Simulation summary

LDA predicts that the (100) surface of As1 F5 Fr2 O1 (space group No. 107) (12.7 Å thin film) has an E_vac − E_CBM of 2.82 eV.

r2SCAN gives the (11-20) surface of 3R-copper aluminum oxide (7.1 Å thin film) an E_vac − E_CBM of 2.76 eV.

r2SCAN predicts that the (010) surface of ordered Cd0.6Zn0.4Se0.2Te0.8 (space group No. 44) (4.4 Å thin film) has an E_vac − E_CBM of 3.56 eV.

r2SCAN predicts that a (11-20)-cut slab of Ag1 As2 Au1 Ca2 (t ≈ 9 Å, outermost Ag atoms replaced with Li) has an E_vac − E_CBM of 3.08 eV.

r2SCAN gives the (010) surface of Ca2 Cd1 Sb2 (space group No. 36) (8.6 Å thin film) an E_vac − E_CBM of 2.59 eV.

LDA predicts that the (010) surface of Mg3 Se2 Te1 (space group No. 9) (6.5 Å thin film) has an E_vac − E_CBM of 3.36 eV.

PBEsol predicts that the (010) surface of C1 F1 Sr1 (space group No. 12) (8.1 Å thin film) has an E_vac − E_CBM of 1.42 eV.

HSE06 predicts that the (100) surface of ordered Ge0.25Si0.75 (space group No. 59) (H-passivated thin film, t = 11.7 Å) has an E_vac − E_CBM of 3.37 eV.

PBEsol gives the (100) surface of Ga2 In1 P3 (space group No. 5) (5.9 Å thin film) an E_vac − E_CBM of 4.77 eV.

HISS predicts that the (100) surface of Ba2 Bi1 Hg1 Sb1 (space group No. 36) (7.4 Å thin film) has an E_vac − E_CBM of 2.69 eV.

HSE06 gives the (110) surface of Ge3 Ni2 O8 (space group No. 12) (14.6 Å thin film) an E_vac − E_CBM of 4.11 eV.

PBEsol gives the (100) surface of YAgS2 (space group C2/m) (13.0 Å film) an E_vac − E_CBM of 3.17 eV.

HSEsol gives the (100) surface of ordered Ga0.2Al0.8N (space group No. 82) (3.5 Å thin film) an E_vac − E_CBM of 4.61 eV.

HSE06 predicts that the (110) surface of ordered MgSe0.5Te0.5 (space group No. 122) (8.8 Å thin film) has an E_vac − E_CBM of 3.09 eV.

WC predicts that the (001) surface of wolframite-type MgWO4 (space group P2/c) (9.9 Å film) has an E_vac − E_CBM of 3.97 eV.

PBEsol predicts that the (010) surface of Cd2 Te3 Zn1 (space group No. 9) (6.7 Å thin film) has an E_vac − E_CBM of 3.72 eV.

HSEsol gives the (100) surface of AgCuIn2Se4 (space group I-42m) (14.8 Å film) an E_vac − E_CBM of 5.44 eV.

rev-vdW-DF2 predicts that an atomically thin sheet of ordered GaSe0.5S0.5 (space group No. 160) (2 monolayers) (remark: doubtful) has an E_vac − E_CBM of 4.53 eV.

HLE16 gives the (010) surface of Al1 Cu1 S1 Se1 (space group No. 9) (7.6 Å thin film) an E_vac − E_CBM of 4.37 eV.

r2SCAN gives a (010)-cut slab of Ge3 O4 (t ≈ 12 Å, outermost O atoms replaced with S) an E_vac − E_CBM of 3.96 eV.

r2SCAN+rVV10 predicts that the (100) surface of ordered In0.25Ga0.25Al0.5P (space group No. 121) (8.4 Å thin film) has an E_vac − E_CBM of 4.36 eV.

PBEsol predicts that the (010) surface of Ge1 Si2 Sn3 (space group No. 8) (H-passivated thin film, t = 4.2 Å) has an E_vac − E_CBM of 3.17 eV.

HSEsol gives an atomically thin sheet of ordered WS1.5Se0.5 (space group No. 11) (layer count 1) (remark: doubtful) an E_vac − E_CBM of 3.88 eV.

HSE06 gives the (11-20) surface of C4 Si1 Ti1 W2 (space group No. 156) (8.0 Å thin film) an E_vac − E_CBM of 4.25 eV.

PBEsol gives the (100) surface of CdHg3ZnTe5 (space group Imm2) (6.8 Å film) an E_vac − E_CBM of 4.06 eV.

r2SCAN+D3(BJ) gives the (010) surface of Au1 Se3 Sr1 Y1 (space group No. 11) (6.1 Å thin film) an E_vac − E_CBM of 3.26 eV.

PBEsol predicts that bromine at the chlorine position in a sheet of thallium oxychloride (1 out of 8) (remark: doubtful) has an E_vac − E_CBM of 6.20 eV.

r2SCAN gives neutral tellurium on the sulfur site in a sheet of Hf3 S3 Se2 Te1 (36-atom supercell) an E_vac − E_CBM of 4.91 eV.

SOGGA gives a (11-20) film of HgGeS (about 9 Å thick, with Sn for the outermost Ge) an E_vac − E_CBM of 3.96 eV.

MGGAC predicts that the (101) surface of Ge1 Mn2 Se4 (space group No. 121) (15.2 Å thin film) (remark: not the ground state) has an E_vac − E_CBM of 4.82 eV.

BLYP+SOC gives an atomically thin sheet of Ca2 I6 Mn1 (space group No. 162) (layer count 1) an E_vac − E_CBM of 3.94 eV.

PBEsol gives the (010) surface of Al5As3Sb2 (space group Cm) (8.3 Å film) an E_vac − E_CBM of 4.31 eV.